Within WC, CaCdRuZn3 (space group R3m) (remark: doubtful: it includes the strain energy of another functional's geometry) is found to have a mixing enthalpy with respect to R3̄m Ca₂RuZn₃ and R3̄m Cd₂RuZn₃ of -74.22 meV atom⁻¹.